Crystal & Space group & Method & Result \\
\hline
RbAgScCl$_5$ & C2/c & r²SCAN+rVV10 & Cl 3p-band center vs. VBM (occupied states) -2.40 eV \\
RbCoScS$_3$ & P2$_1$/m & r²SCAN & S 3p-band center vs. VBM (occupied states) -2.72 eV \\
Na2MnGe2S6 & Cc & r²SCAN & S 3p-band center vs. VBM (occupied states) -2.43 eV \\
RbSrInBr$_6$ & P$\bar{3}$1c & r²SCAN+rVV10 & Br 4p-band center vs. VBM (occupied states) -0.89 eV \\
MnSn$_2$Se$_3$ & Pnma & r²SCAN+rVV10 & Se 4p-band center vs. VBM (occupied states) -3.20 eV \\
CuAl$_2$Cr$_3$Se$_8$ & R3m & r²SCAN & Se 4p-band center vs. VBM (occupied states) -3.21 eV \\
yellow-phase CsSnI$_3$ & - & r²SCAN+rVV10 & I 5p-band center vs. VBM (occupied states) -1.89 eV \\
GdAgSe2 & I41md & r²SCAN+rVV10 & Se 4p-band center vs. VBM (occupied states) -3.21 eV \\
Li$_2$AgBi$_3$Se$_6$ & C2/m & r²SCAN & Se 4p-band center vs. VBM (occupied states) -2.60 eV \\
BaAg$_2$SiTeS$_3$ & P1 & r²SCAN+rVV10 & Te 5s-band center vs. VBM (occupied states) -11.52 eV; occupation n_5p per Te atom 4.7; Te 5p-band center vs. VBM (occupied states) -2.98 eV; occupation n_3p per S atom 4.9; S 3p-band center vs. VBM (occupied states) -3.79 eV \\
MgCdGeCl$_6$ & P4$_2$nm & r²SCAN+rVV10 & Cl 3p-band center vs. VBM (occupied states) -2.46 eV \\
Tl$_2$Te & C2/c & r²SCAN+rVV10 & Te 5p-band center vs. VBM (occupied states) -1.99 eV \\
Lu2GeI2 & R-3m & r²SCAN+rVV10 & Ge 4p-band center vs. VBM (occupied states) -1.47 eV; occupation n_5p per I atom 5.2; I 5p-band center vs. VBM (occupied states) -3.69 eV \\
YZn$_3$Sb$_3$ & P6$_3$/mmc & r²SCAN+rVV10 & Sb 5p-band center vs. VBM (occupied states) -3.09 eV \\
SrLaCuSe$_2$S & Cmcm & r²SCAN+rVV10 & Se 4p-band center vs. VBM (occupied states) -2.16 eV; occupation n_3p per S atom 5.0; S 3p-band center vs. VBM (occupied states) -3.02 eV \\
K$_2$Na$_3$TlI$_6$ & C2/m & r²SCAN+rVV10 & I 5p-band center vs. VBM (occupied states) -1.36 eV \\
EuAtCl & Pnma & r²SCAN+rVV10 & Cl 3p-band center vs. VBM (occupied states) -5.13 eV \\
CuInSeS & I212121 & r²SCAN & Se 4p-band center vs. VBM (occupied states) -3.62 eV; occupation n_3p per S atom 4.8; S 3p-band center vs. VBM (occupied states) -4.13 eV \\
K2Li2SnTe4 & Fmm2 & r²SCAN+rVV10 & Te 5s-band center vs. VBM (occupied states) -10.15 eV; occupation n_5p per Te atom 4.8; Te 5p-band center vs. VBM (occupied states) -1.43 eV \\
TlAgSr$_2$I$_6$ & R3 & r²SCAN+rVV10 & I 5p-band center vs. VBM (occupied states) -1.82 eV \\
Rb$_2$TlHgCl$_5$ & Cmcm & r²SCAN+rVV10 & Hg 5d-band center vs. VBM (occupied states) -5.88 eV; occupation n_3p per Cl atom 5.6; Cl 3p-band center vs. VBM (occupied states) -2.19 eV \\
Sb$_2$SiTe$_4$ & R$\bar{3}$m & r²SCAN+rVV10 & Te 5s-band center vs. VBM (occupied states) -11.66 eV; occupation n_5p per Te atom 4.2; Te 5p-band center vs. VBM (occupied states) -3.24 eV \\
SbI$_2$Cl & Imm2 & r²SCAN+rVV10 & Cl 3p-band center vs. VBM (occupied states) -2.92 eV \\
Sr$_2$CuSbS$_5$ & Cmc2$_1$ & r²SCAN & S 3p-band center vs. VBM (occupied states) -2.72 eV \\